Simulation summary

uranium nickel silicide (UNi2Si2) [I4/mmm] by r2SCAN meta-GGA => bulk modulus 147 GPa
α-YPS by r2SCAN meta-GGA => bulk modulus 137 GPa; vs measured: Y2Si2O7 (γ, P21/c): bulk modulus = 112 GPa (ceramic)
iridium niobium sulfide (IrNb3S8) [C2/c] by r2SCAN+rVV10 => bulk modulus 46 GPa
xanthiosite (trinickel bis(arsenate)) [P21/c] by r2SCAN+U => bulk modulus 135 GPa
C1 Sc1 Se1 Zr1 [P-3m1] by r2SCAN meta-GGA => bulk modulus 140 GPa
BaLa2MgRu intermetallic [P4/mmm] by r2SCAN meta-GGA => bulk modulus 38 GPa
olivine MgFeSiO4 by r2SCAN+U => bulk modulus 135 GPa
Zr3TiZn8 intermetallic [R3m] by r2SCAN meta-GGA => bulk modulus 114 GPa
lanthanum bismuth selenide (La6BiSe5) [C2/m] by r2SCAN+rVV10 => bulk modulus 71 GPa
TbPd2Ge2 [I4/mmm] by r2SCAN meta-GGA => bulk modulus 125 GPa
cesium rubidium manganese oxide (Cs2RbMnO4) [Imm2] by r2SCAN+U => bulk modulus 25 GPa
Ca1 O6 Pt1 Te1 [P-31c] by r2SCAN meta-GGA => bulk modulus 115 GPa
zinc indium tin sulfide (ZnInSnS4) [Imma] by r2SCAN meta-GGA => bulk modulus 72 GPa
Ni2RhPt3 intermetallic [P4/mmm] by r2SCAN meta-GGA => bulk modulus 242 GPa
yttrium zirconium antimonide (YZrSb) [P4/nmm] by r2SCAN+rVV10 => bulk modulus 89 GPa
potassium lithium cobalt hydride (K2LiCoH6) [P-3m1] by r2SCAN meta-GGA => bulk modulus 20 GPa
indium chromium selenide (In2CrSe4) [Imma] by r2SCAN+rVV10 => bulk modulus 62 GPa
C16H20O [P21] by r2SCAN+rVV10 => bulk modulus 11 GPa
Sr2Ca3Ag2 [C2/m] by r2SCAN meta-GGA => bulk modulus 22 GPa
BaSrMg2 intermetallic [Fm-3m] by r2SCAN meta-GGA => bulk modulus 19 GPa
sodium nickel cobalt oxide (Na3NiCo3O8) [R-3m] by r2SCAN+U => bulk modulus 137 GPa
scandium titanium indium carbide (Sc2TiInC) [P4/mmm] by r2SCAN meta-GGA => bulk modulus 117 GPa
Cs1 Se3 Te1 [P21/c] by r2SCAN+rVV10 => bulk modulus 19 GPa
DyAgSn intermetallic [P63mc] by r2SCAN meta-GGA => bulk modulus 80 GPa